Computed values

[PET-OMAD-S (machine-learned potential)] Hg3Mg2S4Se [#44] (remark: without LO-TO splitting): highest optical phonon frequency at Γ = 348 1/cm
[DFT (r2SCAN)] MnNb2Zr [#123], +4.5% [110] uniaxial strain: DOS within ~0.2 eV of E_F = 0.878 states/eV per atom, avg. Fermi velocity v_F = 3.870 10⁵ m/s, strain-induced change in total energy = 5.765 meV per atom, tension-positive uniaxial stress = 3.135 GPa
[DD-PBE0] TiPbAs2O8 [#12]: strong-absorption onset (α = 10 μm⁻¹) = 5.063 eV, reflectance R at λ = 589 nm = 10.35 %, refractive index n (λ = 589 nm) = 1.948, extinction coefficient k at 589 nm = 0.000, refractive index n (λ = 193 nm) = 2.150, extinction coefficient k at 193 nm = 0.760
[hybrid DFT (HSE06)] CoTi [#221], -2.4% [111] uniaxial strain: computed E_gap = 0.00 eV [experiment: unstrained CoTi (Pm-3m): band gap = 0 eV (a metal, no gap)]
[HSE06+D3(BJ)] C9H5N [#2], at p = 0.5 GPa: computed minimum vertical band gap = 3.847 eV
[DFT (PBEsol)] Cu3Ni2Co2 [#44], -0.5% [001] uniaxial strain: DOS within ~0.2 eV of E_F = 1.066 states/eV per atom, spin polarization near E_F = -66.71 %, max. atomic spin moment m_s = 1.666 μ_B, strain-induced change in total energy = 0.194 meV per atom, tension-positive uniaxial stress = -1.219 GPa
[DFT (r2SCAN)] LaLuP2 [R-3m], P2/m order with 50% unlike pairs: volume per atom = 24.4 Å3/atom
[DFT (PBEsol)] MnCo2Ni [I-4m2]: mass density = 9.331 g/cc, average nearest-neighbor distance = 2.438 Å, lattice parameter along the a axis = 3.448 Å, lattice parameter c = 6.932 Å, mean bond length between the Mn site and its 12 nearest neighbours = 2.442 Å
[DFT (PBEsol)] Na2SiN2 [#12]: mass density = 2.204 g/cc, average nearest-neighbor distance = 1.940 Å, lattice parameter along the a axis = 5.031 Å, unit cell dimension b = 5.010 Å, lattice parameter c = 6.525 Å, conventional unit cell angle β = 110.7 degrees
[DFT (PBEsol)] ReNa2F6 [#164]: magnetization M = 0.33 μ_B/atom
[DFT (PBEsol)] FePbIn2Cl6 [#148], -0.8% [11-20] uniaxial strain: spin polarization near E_F = -100 %, max. atomic spin moment m_s = 3.413 μ_B
[DFT (r2SCAN)] NiPt2Co3Pd2 [#119], under biaxial strain of -0.75% in the (100) plane (remark: doubtful: the cells may differ in a second way, such as a distortion that only some of them made, so their differences needn't come from the stated change): DOS within ~0.2 eV of E_F = 0.781 states/eV per atom